DFT results

Tin incorporated on the hafnium sublattice next to interstitial copper in monoclinic hafnium(IV) oxide (P2_1/c, monoclinic) was studied in PBE0, where its association energy for Sn_Hf^× + Cu_i^••• -> (Sn_Hf–Cu_i)^••• (positive if bound) equals 0.13 eV, its association energy for Sn_Hf^× + Cu_i^•• -> (Sn_Hf–Cu_i)^•• (positive if bound) equals 0.11 eV, its association energy for Sn_Hf^× + Cu_i^• -> (Sn_Hf–Cu_i)^• (positive if bound) equals 0.09 eV and its association energy for Sn_Hf′′ + Cu_i^• -> (Sn_Hf–Cu_i)′ (positive if bound) equals 0.91 eV.